Simulation summary

AuPd3Ca6 (space group #11) by DFT (r2SCAN) → principal EFG component V_zz at the Au site -12.2 ×10²¹ V/m², asymmetry parameter η of the Au EFG tensor 0.97, abs(C_Q) for Au 161 MHz, Au NQR frequency ν_NQR (highest line) 92.6 MHz
AuLiCl4 (space group #15), 197Au Mössbauer spectrum by DFT (r2SCAN) → Au Mössbauer ΔE_Q 0.17 mm/s, principal EFG component V_zz at the Au site 1.55 ×10²¹ V/m², asymmetry parameter η of the Au EFG tensor 0.46
XeF2(110) covered by BiPO4(0001) by r2SCAN+rVV10 with HSE06 band edges → barrier height for electrons going from XeF2 to BiPO4 1.94 eV
AuPd7Ge2 (space group #139), 197Au Mössbauer spectrum by DFT (r2SCAN) → Au Mössbauer ΔE_Q 0.19 mm/s, principal EFG component V_zz at the Au site 1.74 ×10²¹ V/m², asymmetry parameter η of the Au EFG tensor 0.00
Ca8Zn2Al (space group Immm) by DFT (r2SCAN) → A^U 1.4
CdCa2As2 (space group #36) by r2SCAN+SOC → thermoelectric power of the undoped crystal parallel to the a axis at 600 K -417 μV K⁻¹, intrinsic S_bb(600 K) -362 μV K⁻¹, intrinsic S_cc(600 K) -531 μV K⁻¹
PtNiCo4 (space group #47) by r2SCAN+SOC → μ_orb of Pt (spins ∥ c) 0.097 μB, orbital moment μ_L of Pt for b-axis magnetisation 0.093 μB
ScMg2I6 (space group #2) by hybrid DFT (HSE06) → computed minimum direct energy gap 1.57 eV
In2ZnCu2S5 (space group #8), substitutional N on the S site (NS), Wyck. 2a, frac. coords. 0.3 0 0.53 by DD-RSH-CAM → ε(0/-) − E_v 0.77 eV, E_c − ε(0/-) 0.90 eV
I41/amd YSi2(001) on Fd-3m La2Sn2O7(100) by r2SCAN+rVV10 → shortest interatomic distance across the interface 1.65 Å, interfacial dipole energy -0.45 eV
CdBiO2Cl (space group #11) by r2SCAN+rVV10 and r2SCAN → effective mass of the hole polaron 6.1 mₑ
LiLa2IrO6 (space group P21/c), 193Ir Mössbauer spectrum by DFT (r2SCAN) → Ir IS vs. Ir metal 0.07 mm/s, Ir Mössbauer ΔE_Q 3.58 mm/s, principal EFG component V_zz at the Ir site 23.1 ×10²¹ V/m², asymmetry parameter η of the Ir EFG tensor 0.22
Pt5Mn2Hf (space group #139) by r2SCAN+SOC → MAE/V 0.76 MJ/m³, MCA energy 0.29 meV per magnetic atom
Ag3MnBr2Cl6 (space group P-1) by r2SCAN+U+rVV10 → mean Bader basin volume V_Bader of Ag 17.8 Å^3, mean Bader basin volume V_Bader of Mn 9.8 Å^3, mean Bader basin volume V_Bader of Br 31.1 Å^3, mean Bader basin volume V_Bader of Cl 26.4 Å^3
amorphous In2O3, Ag interstitial (Ag_i), averaged over sites, Fermi level at top of valence band, silver in equilibrium with its fcc metal by DFT (r2SCAN) (remark: the same calculation in HSE06 failed its lab check; a learned potential made the glass) → defect formation energy E_f in the +2 charge state -0.33 eV, defect formation energy E_f in the +1 charge state -0.10 eV
m-GaTe by rev-vdW-DF2 → computed minimum direct energy gap 0.75 eV [observed: band gap = 1.66 eV (layered, 300 K)]
AuAgBr2F3 (space group #2) by DFT (r2SCAN) → principal EFG component V_zz at the Au site -6.73 ×10²¹ V/m², asymmetry parameter η of the Au EFG tensor 0.06, abs(C_Q) for Au 89.1 MHz, Au NQR frequency ν_NQR (highest line) 44.6 MHz
C14H16CoO9 (space group P-1) by r2SCAN+rVV10 → largest spin magnetic moment in an atom-centered sphere 2.59 μB
IrSHSe (space group #156) by r2SCAN+rVV10 → principal EFG component V_zz at the Ir site 13.3 ×10²¹ V/m², asymmetry parameter η of the Ir EFG tensor 0.00, abs(C_Q) for Ir 263 MHz, Ir NQR frequency ν_NQR (highest line) 132 MHz
Sn4Zn3IrSr2 (space group #115) by DFT (r2SCAN) → principal EFG component V_zz at the Ir site -5.29 ×10²¹ V/m², asymmetry parameter η of the Ir EFG tensor 0.00
V2PtTe6 (space group #12) by r2SCAN+rVV10 → principal EFG component V_zz at the Pt site 4.29 ×10²¹ V/m², asymmetry parameter η of the Pt EFG tensor 0.24, asymmetry parameter η of the V EFG tensor 0.03
bixbyite Dy2O3, substitutional Ga on the Dy site (GaDy), Wyckoff 8a (0, 0, 0), at the chemical potential limit that most favors the defect by r2SCAN with HSE06 band edges → defect formation energy ΔH_D,q (q = +2, E_F = E_V) 0.53 eV
TiF2 (space group #7) by hybrid DFT (HSE06) → size of the largest magnetic moment inside any titanium atomic sphere 0.93 μB
BiRa2F8 (space group #44) by DFT (r2SCAN) → per-atom electron population of the occupied Bi(6s) states 1.5, mean energy of the filled bismuth 6s states measured from the valence band edge -7.93 eV, per-atom electron population of the occupied Bi(6p) states 0.9, mean energy of the filled bismuth 6p states measured from the valence band edge -4.54 eV, per-atom electron population of the occupied F(2p) states 5.7, mean energy of the filled fluorine 2p states measured from the valence band edge -2.54 eV
YbRb2P2O7 (space group #15) by DFT (r2SCAN) → per-atom electron population of the occupied Yb(4f) states 13.9
KSbB2O6 (space group #9), evaluated at temperature T = 300 K by DFT (r2SCAN) → phonon frequency at 90% of cumulative κ_lat (grain size 100 nm) 224 1/cm
ordered Mg0.25Zn0.75O (space group #31), substitutional Cr on the Mg site (CrMg) by r2SCAN with HSE06 band edges (remark: further charges may be stable) → number of unpaired electrons in the +3 charge state 1
GdZnPO (space group R-3m) by r2SCAN+SOC → m_orb(Gd) for M ∥ a 0.018 μB, orbital moment μ_L of Gd for spins parallel to [0.50 1 −0.26] 0.017 μB
hexagonal ZnIn2S4 (space group P-3m1), holes by HSE06+SOC → peak τ-scaled power factor σS²/τ at 300 K 8.4 ×10¹⁰ W/(m K² s), peak τ-scaled power factor σS²/τ at 600 K 15 ×10¹⁰ W/(m K² s), peak τ-scaled power factor σS²/τ at 900 K 21 ×10¹⁰ W/(m K² s)
TaLaN3 (space group #12) by DFT (r2SCAN) → V/N 16.1 A^3/atom
Pb2BO3F (space group #176), evaluated at temperature T = 300 K by DFT (r2SCAN) → percentage of the inverse lifetime of heat-carrying phonons due to four-phonon collisions 17, tunnelling contribution as a percentage of thermal conductivity 33
LuIr2(111) on top of PdSb2(111) by r2SCAN+rVV10 (remark: the work of separation and contact potential missed their lab checks) → V_CPD -0.66 eV